{"formula": "W on the Co site at the CSL interface between Si-terminated CoSi₂(111) and Ru(0001)", "case": "minimum-energy site, one solute / 0.86 nm², 7:13 surface supercell match, θ = 5.2°, Ru strains 2% and 2%", "xc": "r2SCAN meta-GGA", "remark": "an idealized interface, with no sites tried inside the Ru", "distance between the tungsten solute and its closest silicon neighbor [Å]": 2.55, "distance between the tungsten solute and its closest ruthenium neighbor [Å]": 2.78, "Bader charge on the W solute atom [e]": 0.30, "V_Vor(W solute) [Å^3]": 14.5}